Simulation summary

Task: estimate the r2SCAN meta-GGA result for glassy cobalt-zirconium-germanium-phosphorus (56 at.% Co, 11 at.% Zr, 14 at.% Ge and 19 at.% P) (remark: a learned potential made the glass).
Answer: harmonic heat capacity (500 K) 0.406 J/(g K) and harmonic heat capacity (600 K) 0.411 J/(g K)

Q: What does r2SCAN meta-GGA give for amorphous Al62Ba38 oxynitride with 35% N (remark: a learned potential made the glass)?
A: The static dielectric constant is 12.115.

Task: estimate the r2SCAN+rVV10 result for indium-arsenic-tellurium glass (8 at.% In, 16 at.% As and 76 at.% Te) (remark: a learned potential made the glass; this method failed its lab check; its conductivities tend to be low).
Answer: Allen-Feldman thermal conductivity at 300 K 0.127 W/(m K) and thermal diffusivity at 300 K 0.111 mm²/s

Task: estimate the r2SCAN+rVV10 result for Si31.8Zr9O14.2N45 glass (remark: a learned potential made the glass; this method failed its lab check; its conductivities tend to be low).
Answer: Allen-Feldman thermal conductivity (100 K) 0.406 W/(m K), Allen-Feldman thermal conductivity (150 K) 0.633 W/(m K), Allen-Feldman thermal conductivity (200 K) 0.810 W/(m K), Allen-Feldman thermal conductivity (250 K) 0.943 W/(m K), Allen-Feldman thermal conductivity (400 K) 1.18 W/(m K) and Allen-Feldman thermal conductivity (500 K) 1.27 W/(m K)

Q: What does r2SCAN meta-GGA give for germanium-tellurium-selenium glass (35 at.% Ge, 35 at.% Te and 30 at.% Se) (remark: a learned potential made the glass)?
A: The static dielectric constant is 17.375.

Q: What does r2SCAN+rVV10 give for La14Ta12.3Al8.8O64.9 glass (remark: a learned potential made the glass; this method failed its lab check; its conductivities tend to be low)?
A: The Allen-Feldman thermal conductivity (100 K) is 0.369 W/(m K), the Allen-Feldman thermal conductivity (150 K) is 0.501 W/(m K), the Allen-Feldman thermal conductivity (200 K) is 0.599 W/(m K), the Allen-Feldman thermal conductivity (250 K) is 0.669 W/(m K), the Allen-Feldman thermal conductivity (400 K) is 0.786 W/(m K) and the Allen-Feldman thermal conductivity (500 K) is 0.822 W/(m K).

Task: estimate the r2SCAN meta-GGA result for a P dopant on a Si site in HfSiO4 glass (mean over sites) (remark: the same calculation in HSE06 failed its lab check; a learned potential made the glass).
Answer: transition level above valence band (+1/0) 4.25 eV, transition level above valence band (0/-1) 2.46 eV and transition level above valence band (+1/-1) 3.36 eV

Q: What does r2SCAN meta-GGA give for Zr20.9La18.5O42.4N18.2 glass (remark: a learned potential made the glass)?
A: The static dielectric constant is 26.436.

Task: estimate the r2SCAN meta-GGA result for glassy copper-zirconium (52 at.% Cu and 48 at.% Zr) (remark: a learned potential made the glass).
Answer: density 7.437 g/cm³, mean coordination 12.047, mean bond length 2.886 Å and formation energy -0.055 eV/atom

Task: estimate the r2SCAN+rVV10 result for Si25.2Ca15.5O46.3N13.1 glass (remark: a learned potential made the glass).
Answer: electronic dielectric constant 2.85 and static dielectric constant 8.48

Q: What does HSE06 hybrid DFT give for a Gd dopant on an Y site in Y2O3 glass (mean over sites) (remark: this method failed its lab check; a learned potential made the glass; the carrier often lies away from the defect)?
A: The transition level above valence band (0/-1) is 4.80 eV and the transition level below conduction band (0/-1) is 0.39 eV.

Q: What does r2SCAN+rVV10 give for amorphous Al80Si20 oxynitride with 50% N (remark: a learned potential made the glass)?
A: The density is 3.04 g/cm³.

Q: What does r2SCAN meta-GGA give for a Eu dopant on a Si site in Si2N2O glass (mean over sites, Fermi level at the valence band's top, against distorted bcc Eu and Si) (remark: the same calculation in HSE06 failed its lab check in oxides; a learned potential made the glass)?
A: The formation energy (charge 0) is 2.55 eV, the formation energy (charge -1) is 3.29 eV and the formation energy (charge -2) is 6.12 eV.

Task: estimate the r2SCAN+rVV10 result for Hf20.3Al5.4Zr5.4Ta2.7O66.2 glass (remark: a learned potential made the glass; this method failed its lab check; its conductivities tend to be low).
Answer: Allen-Feldman thermal conductivity (100 K) 0.394 W/(m K), Allen-Feldman thermal conductivity (150 K) 0.559 W/(m K), Allen-Feldman thermal conductivity (200 K) 0.686 W/(m K), Allen-Feldman thermal conductivity (250 K) 0.780 W/(m K), Allen-Feldman thermal conductivity (400 K) 0.936 W/(m K) and Allen-Feldman thermal conductivity (500 K) 0.985 W/(m K)

Task: estimate the HSE06 hybrid DFT result for amorphous Ga13Ge11Te76 (remark: a learned potential made the glass).
Answer: computed gap without tail states 1.244 eV

Task: estimate the r2SCAN meta-GGA result for amorphous Al74Zr26 oxynitride with 41% N (remark: a learned potential made the glass).
Answer: static dielectric constant 13.715